{"compound": "MnIn31P32", "space_group": "P-43m", "method": "r2SCAN", "bulk modulus [GPa]": 68}
{"compound": "AuCu3-type YIn3", "expt.": "linear thermal expansion coefficient 18.2 10⁻⁶/K (293 K, X-ray diffraction)", "method": "r2SCAN+rVV10", "mean linear thermal expansion at 300 K in the full quasi-harmonic approximation by r2SCAN [10⁻⁶/K]": 18.8, "share of the positive part of the expansion at 300 K that modes with a negative Grüneisen parameter cancel, by r2SCAN [%]": 0.00}
{"compound": "Lu24Cu7TiO48", "space_group": "P1", "method": "r2SCAN+U", "volume [Å³/atom]": 12}
{"compound": "Tb2Mo2C3", "space_group": "C2/m", "system": "neutral C vacancy, C-rich", "method": "r2SCAN", "defect formation energy [eV]": 1.7}
{"compound": "thortveitite-type In2Si2O7", "system": "(110) facet", "method": "r2SCAN", "semilocal electron affinity [eV]": 4.22, "semilocal ionisation energy [eV]": 7.84}
{"compound": "Ag2HgSnSe4", "space_group": "I-4", "system": "no spin", "method": "r2SCAN+rVV10", "theoretical band gap [eV]": 0.0}
{"compound": "AcCuGa6", "space_group": "P4/mmm", "method": "r2SCAN", "energy of formation [eV/atom]": -0.4}
{"compound": "Sb4AsTe7", "space_group": "P-3m1", "method": "vdW-DF3-opt2", "net moment [μB/atom]": 0.0}